Formula & System & Theory & Remark & Log10 of the permeability in mol/(m s Pa) (dilute gas, 25 °C, median over 5 cells) & Log10 of the permeability in mol/(m s Pa) (dilute gas, 200 °C, median over 5 cells) & Log10 of the permeability in mol/(m s Pa) (dilute gas, 400 °C, median over 5 cells) & Log10 of the permeability in mol/(m s Pa) (dilute gas, 900 °C, median over 5 cells) \\
\hline
amorphous SiO2 & one Xe atom & transition-state theory on r²SCAN on r²SCAN+rVV10 geometries & not checked against measurements; a learned potential made the glass; uncertain by an order of magnitude or more; a real film may be far more permeable & -62.5 & -44.8 & -35.8 & -26.7 \\